{"compound": "Cu₃ZrSe₄", "space_group": "Amm2, No. 38", "method": "r2SCAN meta-GGA", "reflectivity for light of wavelength 450 nm [%]": 32, "reflectivity for light of wavelength 550 nm [%]": 40, "reflectivity for light of wavelength 633 nm [%]": 39, "reflectivity for light of wavelength 650 nm [%]": 38}
{"compound": "C15 MgZn₂", "space_group": "Fd3̄m, No. 227", "method": "r2SCAN meta-GGA", "reflectivity for light of wavelength 450 nm [%]": 82, "reflectivity for light of wavelength 550 nm [%]": 81, "reflectivity for light of wavelength 633 nm [%]": 77, "reflectivity for light of wavelength 650 nm [%]": 76}
{"compound": "MgAg₇", "space_group": "Fm3̄m, No. 225", "method": "r2SCAN meta-GGA", "reflectivity for light of wavelength 450 nm [%]": 87, "reflectivity for light of wavelength 550 nm [%]": 93, "reflectivity for light of wavelength 633 nm [%]": 95, "reflectivity for light of wavelength 650 nm [%]": 95}
{"compound": "BaNi₂Al₂", "space_group": "P4/nmm, No. 129", "method": "r2SCAN meta-GGA", "reflectivity for light of wavelength 450 nm [%]": 45, "reflectivity for light of wavelength 550 nm [%]": 56, "reflectivity for light of wavelength 633 nm [%]": 62, "reflectivity for light of wavelength 650 nm [%]": 62}
{"compound": "ScNi₂Al₂", "space_group": "P4/nmm, No. 129", "method": "r2SCAN meta-GGA", "reflectivity for light of wavelength 450 nm [%]": 49, "reflectivity for light of wavelength 550 nm [%]": 48, "reflectivity for light of wavelength 633 nm [%]": 50, "reflectivity for light of wavelength 650 nm [%]": 52}
{"compound": "Sc₃Ru₃AlGe₂", "space_group": "P6̄2m, No. 189", "method": "r2SCAN meta-GGA", "reflectivity for light of wavelength 450 nm [%]": 47, "reflectivity for light of wavelength 550 nm [%]": 49, "reflectivity for light of wavelength 633 nm [%]": 53, "reflectivity for light of wavelength 650 nm [%]": 54}
{"compound": "VCrMnIr", "space_group": "F4̄3m, No. 216", "method": "r2SCAN meta-GGA", "reflectivity for light of wavelength 450 nm [%]": 56, "reflectivity for light of wavelength 550 nm [%]": 58, "reflectivity for light of wavelength 633 nm [%]": 58, "reflectivity for light of wavelength 650 nm [%]": 58}
{"compound": "SrLa₂Ag₆", "space_group": "P6/mmm, No. 191", "method": "r2SCAN meta-GGA", "reflectivity for light of wavelength 450 nm [%]": 47, "reflectivity for light of wavelength 550 nm [%]": 61, "reflectivity for light of wavelength 633 nm [%]": 64, "reflectivity for light of wavelength 650 nm [%]": 65}
{"compound": "Sc₃Rh₂In₃", "space_group": "P6̄2m, No. 189", "method": "r2SCAN meta-GGA", "reflectivity for light of wavelength 450 nm [%]": 48, "reflectivity for light of wavelength 550 nm [%]": 52, "reflectivity for light of wavelength 633 nm [%]": 55, "reflectivity for light of wavelength 650 nm [%]": 58}
{"compound": "Y6AuTe3Se2", "space_group": "C2/m", "method": "r2SCAN+rVV10", "reflectivity for light of wavelength 450 nm [%]": 24, "reflectivity for light of wavelength 550 nm [%]": 30, "reflectivity for light of wavelength 633 nm [%]": 37, "reflectivity for light of wavelength 650 nm [%]": 38}
{"compound": "Ca₃Pd₂Sb₃", "space_group": "Cmcm, No. 63", "method": "r2SCAN meta-GGA", "reflectivity for light of wavelength 450 nm [%]": 43, "reflectivity for light of wavelength 550 nm [%]": 44, "reflectivity for light of wavelength 633 nm [%]": 42, "reflectivity for light of wavelength 650 nm [%]": 43}
{"compound": "Ti₂Pt₉Au", "space_group": "P4/mmm, No. 123", "method": "r2SCAN meta-GGA", "reflectivity for light of wavelength 450 nm [%]": 67, "reflectivity for light of wavelength 550 nm [%]": 64, "reflectivity for light of wavelength 633 nm [%]": 64, "reflectivity for light of wavelength 650 nm [%]": 64}
{"compound": "Nb₂AuAl₃", "space_group": "P6₃/mmc, No. 194", "method": "r2SCAN meta-GGA", "reflectivity for light of wavelength 450 nm [%]": 53, "reflectivity for light of wavelength 550 nm [%]": 55, "reflectivity for light of wavelength 633 nm [%]": 53, "reflectivity for light of wavelength 650 nm [%]": 52}
{"compound": "SrRh2Zn2", "space_group": "I4/mmm", "method": "r2SCAN meta-GGA", "reflectivity for light of wavelength 450 nm [%]": 46, "reflectivity for light of wavelength 550 nm [%]": 54, "reflectivity for light of wavelength 633 nm [%]": 60, "reflectivity for light of wavelength 650 nm [%]": 60}
{"compound": "Li4Sm3Ge4", "space_group": "Immm", "method": "r2SCAN meta-GGA", "reflectivity for light of wavelength 450 nm [%]": 44, "reflectivity for light of wavelength 550 nm [%]": 44, "reflectivity for light of wavelength 633 nm [%]": 47, "reflectivity for light of wavelength 650 nm [%]": 46}
{"compound": "GdPt2Si2", "space_group": "P4/nmm", "method": "r2SCAN meta-GGA", "reflectivity for light of wavelength 450 nm [%]": 38, "reflectivity for light of wavelength 550 nm [%]": 46, "reflectivity for light of wavelength 633 nm [%]": 49, "reflectivity for light of wavelength 650 nm [%]": 50}
{"compound": "V₂Ir₅Pd", "space_group": "Amm2, No. 38", "method": "r2SCAN meta-GGA", "reflectivity for light of wavelength 450 nm [%]": 70, "reflectivity for light of wavelength 550 nm [%]": 67, "reflectivity for light of wavelength 633 nm [%]": 65, "reflectivity for light of wavelength 650 nm [%]": 65}
{"compound": "ScZrCu10", "space_group": "Pmmm", "method": "r2SCAN meta-GGA", "reflectivity for light of wavelength 450 nm [%]": 52, "reflectivity for light of wavelength 550 nm [%]": 58, "reflectivity for light of wavelength 633 nm [%]": 61, "reflectivity for light of wavelength 650 nm [%]": 62}
{"compound": "La₅Ru₂Pt", "space_group": "I4/mcm, No. 140", "method": "r2SCAN meta-GGA", "reflectivity for light of wavelength 450 nm [%]": 55, "reflectivity for light of wavelength 550 nm [%]": 59, "reflectivity for light of wavelength 633 nm [%]": 61, "reflectivity for light of wavelength 650 nm [%]": 61}
{"compound": "YPd₄In₆", "space_group": "I4̄2m, No. 121", "method": "r2SCAN meta-GGA", "reflectivity for light of wavelength 450 nm [%]": 58, "reflectivity for light of wavelength 550 nm [%]": 59, "reflectivity for light of wavelength 633 nm [%]": 57, "reflectivity for light of wavelength 650 nm [%]": 57}
{"compound": "LaRhGeSi", "space_group": "P2₁/m, No. 11", "method": "r2SCAN meta-GGA", "reflectivity for light of wavelength 450 nm [%]": 45, "reflectivity for light of wavelength 550 nm [%]": 46, "reflectivity for light of wavelength 633 nm [%]": 47, "reflectivity for light of wavelength 650 nm [%]": 48}
{"compound": "ordered Ga₀.₇Al₀.₃", "space_group": "C2/m, No. 12", "method": "r2SCAN meta-GGA", "reflectivity for light of wavelength 450 nm [%]": 94, "reflectivity for light of wavelength 550 nm [%]": 94, "reflectivity for light of wavelength 633 nm [%]": 93, "reflectivity for light of wavelength 650 nm [%]": 93}
{"compound": "NiRhPt2", "space_group": "Cmmm", "method": "r2SCAN meta-GGA", "reflectivity for light of wavelength 450 nm [%]": 71, "reflectivity for light of wavelength 550 nm [%]": 75, "reflectivity for light of wavelength 633 nm [%]": 76, "reflectivity for light of wavelength 650 nm [%]": 77}
{"compound": "Mg₈Ni₄B", "space_group": "Fd3̄m, No. 227", "method": "r2SCAN meta-GGA", "reflectivity for light of wavelength 450 nm [%]": 65, "reflectivity for light of wavelength 550 nm [%]": 69, "reflectivity for light of wavelength 633 nm [%]": 67, "reflectivity for light of wavelength 650 nm [%]": 66}
{"compound": "SrIrAl₄", "space_group": "Pmma, No. 51", "method": "r2SCAN meta-GGA", "reflectivity for light of wavelength 450 nm [%]": 55, "reflectivity for light of wavelength 550 nm [%]": 56, "reflectivity for light of wavelength 633 nm [%]": 50, "reflectivity for light of wavelength 650 nm [%]": 50}
{"compound": "CaNiSi₃", "space_group": "I4mm, No. 107", "method": "r2SCAN meta-GGA", "reflectivity for light of wavelength 450 nm [%]": 55, "reflectivity for light of wavelength 550 nm [%]": 50, "reflectivity for light of wavelength 633 nm [%]": 50, "reflectivity for light of wavelength 650 nm [%]": 51}
{"compound": "La₆CoRu₂Au", "space_group": "R3, No. 146", "method": "r2SCAN meta-GGA", "reflectivity for light of wavelength 450 nm [%]": 55, "reflectivity for light of wavelength 550 nm [%]": 55, "reflectivity for light of wavelength 633 nm [%]": 57, "reflectivity for light of wavelength 650 nm [%]": 57}
{"compound": "Ca₂Ir₂Si₂B", "space_group": "C2/m, No. 12", "method": "r2SCAN meta-GGA", "reflectivity for light of wavelength 450 nm [%]": 38, "reflectivity for light of wavelength 550 nm [%]": 39, "reflectivity for light of wavelength 633 nm [%]": 38, "reflectivity for light of wavelength 650 nm [%]": 39}
{"compound": "IrAu2Zn3", "space_group": "Cmmm", "method": "r2SCAN meta-GGA", "reflectivity for light of wavelength 450 nm [%]": 50, "reflectivity for light of wavelength 550 nm [%]": 59, "reflectivity for light of wavelength 633 nm [%]": 65, "reflectivity for light of wavelength 650 nm [%]": 66}
{"compound": "SrCu₂GaAl", "space_group": "P4/nmm, No. 129", "method": "r2SCAN meta-GGA", "reflectivity for light of wavelength 450 nm [%]": 67, "reflectivity for light of wavelength 550 nm [%]": 72, "reflectivity for light of wavelength 633 nm [%]": 76, "reflectivity for light of wavelength 650 nm [%]": 77}
{"compound": "Sr₂Cu₂In", "space_group": "Cmmm, No. 65", "method": "r2SCAN meta-GGA", "reflectivity for light of wavelength 450 nm [%]": 42, "reflectivity for light of wavelength 550 nm [%]": 50, "reflectivity for light of wavelength 633 nm [%]": 63, "reflectivity for light of wavelength 650 nm [%]": 65}
{"compound": "Hf₃Ga₃Al₂", "space_group": "Cmcm, No. 63", "method": "r2SCAN meta-GGA", "reflectivity for light of wavelength 450 nm [%]": 50, "reflectivity for light of wavelength 550 nm [%]": 53, "reflectivity for light of wavelength 633 nm [%]": 52, "reflectivity for light of wavelength 650 nm [%]": 52}